crystal, symmetry, case, functional, remark, result
gas-phase reaction BCl2(OiPr) → BHCl2 + Me2CO, -, -, transition-state theory on PBE0-D3(BJ), not checked against measurements, log10 of the high-pressure rate constant in s⁻¹ (200 °C) -9.3; log10 of the high-pressure rate constant in s⁻¹ (300 °C) -5.3; log10 of the high-pressure rate constant in s⁻¹ (400 °C) -2.5
monoclinic hafnium dioxide, -, "Sn_Hf center, total magnetic moment 0 μB for q = 0 and 1 μB for q = -1", r2SCAN, "one charge is never the lowest (negative U); from an extrapolated curve; such barriers missed their lab check, and real ones can be far lower", classical capture barrier from the configuration-coordinate curves (electron capture at charge 0) 0.04 eV; Marcus capture barrier (electron capture at charge 0) 0.05 eV
a-InGaZnO4 model prepared by cooling at 270 K/ps, -, "O atom (bonded to 1 In and 2 Ga at 1.84 to 2.09 Å), sample 5, generated by quenching, no defect introduced", r2SCAN, such values missed their lab check; a learned potential made the glass, quadrupole coupling C_Q of ¹⁷O 5.45 MHz; field-gradient asymmetry η 0.28
gas-phase reaction AuCl(vtms) → AuCl + SiMe3(vinyl), -, vtms: vinyltrimethylsilane, a collision-limit estimate on ωB97M-V//PBE0-D3(BJ), not checked against measurements, log10 of an upper bound on the high-pressure rate constant in s⁻¹ (200 °C) -3.9; log10 of an upper bound on the high-pressure rate constant in s⁻¹ (300 °C) 0.0; log10 of an upper bound on the high-pressure rate constant in s⁻¹ (400 °C) 2.7
amorphous SiO2 with 4.1 OH per nm², -, "isopropoxodimethylaluminium adsorbed on a full inhibitor layer of (dimethylamino)trimethylsilane (bound by SiMe3(NMe2) + H* → SiC3H9* + C2H7N; 2.8 per nm²), 1.45 nm² cell, gas at 10 Pa", transition-state theory on optB88-vdW//r²SCAN+rVV10, not checked against measurements; one patch of a glass that a learned potential made; the slab has a lower form; with estimated vibrations, "log10 of the equilibrium fractional coverage by the intact molecule, ignoring reactions (250 °C) -6.5"
gaseous CaI⁺, -, "singlet, cation of: calcium monoiodide", ωB97X-D3(BJ), -, Ca-I distance 2.632 Å
solid Rh(C5H4NO2)(CO)2 (C5H4NO2 has SMILES O=c1ccccn1[O-]), -, "molecular crystal, space group P21/c, Z = 4 in the primitive cell", r²SCAN-D4//rev-vdW-DF2, the same calculation in rev-vdW-DF2 missed its lab check on differences between like compounds, static sublimation energy (no vibrations) 106.9 kJ/mol; sublimation enthalpy at 298 K (estimated as the static energy minus 2RT) 101.9 kJ/mol; D4 dispersion part of the static sublimation energy 54.8 kJ/mol
Ti3AlC(001)/amorphous HfO2/Ti3AlC(001), -, O atom (bonded to 1 Si at 1.65 Å and 2 Hf at 2.04 to 2.15 Å; bonded to the added Si; 4.6 Å into the amorphous HfO2 from the electrode's outer plane) at Si on Hf's site (3.2 Å into the amorphous HfO2 from the electrode's outer plane) in a stack, r2SCAN, one small model of the interface; the stack's own moments are left out, Bader charge of O (ground state) -1.52 e; gain of electrons on the atom with a core hole (in the bands within about 1 eV of the Fermi level) 0.00
"aqueous Si-Si bond breaking by H2O with the aid of 1,2-diaminoethane for silicon modeled as a Si(OH)3-SiH3 cluster", -, "microsolvated by 3 extra waters, 1 mol/L etchant, associative route", ωB97M-V/SMD//B3LYP-D4, this method missed its lab check, gas-phase electronic part of the Gibbs energy barrier at 25 °C 68.3 kJ/mol; continuum solvation part of the Gibbs energy barrier at 25 °C -16.2 kJ/mol; zero-point part of the Gibbs energy barrier at 25 °C -6.1 kJ/mol; thermal enthalpy part of the Gibbs energy barrier at 25 °C -4.8 kJ/mol; entropic (-TΔS) part of the Gibbs energy barrier at 25 °C 10.0 kJ/mol
diamond cubic Si, Fd-3m, "interstitial C, in the growth that favours it most, with chemical potentials relative to the elements of -0.59 eV for C", r²SCAN with HSE06 band edges, a lower state may be missing; not checked against measurements, formation energy with Fermi level at valence band top (charge +2) 4.45 eV; formation energy with Fermi level at valence band top (charge +1) 3.85 eV; formation energy with Fermi level at valence band top (charge 0) 4.30 eV; formation energy with Fermi level at valence band top (charge -1) 5.34 eV; formation energy with Fermi level at valence band top (charge -2) 6.83 eV; formation energy with Fermi level in mid gap 4.30 eV
an adlayer of Cp on Al/Sc-terminated Al3Sc(111), -, 1.16 nm² cell, optB88-vdW//rev-vdW-DF2, not checked against measurements, "mean formation energy per adsorbate (0.9 per nm², against CH4(g) and H2(g)) 4.32 eV; mean formation energy per adsorbate (1.7 per nm², against CH4(g) and H2(g)) 4.38 eV; mean formation energy per adsorbate (2.6 per nm², against CH4(g) and H2(g)) 4.45 eV"
yttrium monosilicide (YSi), No. 63, 0.2 at.% Si-rich, r²SCAN + dilute-defect thermodynamics, this method missed its lab check on diffusion in compounds, "effective activation energy at 300 °C of diffusion by the Si vacancy, formation plus migration (along c) 4.39 eV; effective activation energy at 300 °C of diffusion by the Y vacancy, formation plus migration (along c) 2.87 eV; effective activation energy at 300 °C of diffusion by the Y antisite-vacancy pair, formation plus migration (along c) 11.83 eV; effective activation energy at 300 °C of diffusion by the Y interstitial, formation plus migration (along c) 9.17 eV"